DFT results

According to HSE06 ΔSCF on r2SCAN+rVV10 geometries, a surface Zn atom (bonded to 3 O, and to Cl of the adsorbate; 1.6 Å below the adsorbate-free surface's top heavy atom; one of 2 alike) beside reacted MoO2Cl2 (split into ClMoO2 (on Ga and O) and Cl (on Zn)) on pristine surface of amorphous InGaZnO4 (areal coverage of 0.86 per square nanometer) (remark: its lab check passed, but had no case like this; one small patch, and a learned potential made the glass; other products may be lower) has a Zn 2p3/2 BE shift from the substrate signal of 0.21 eV.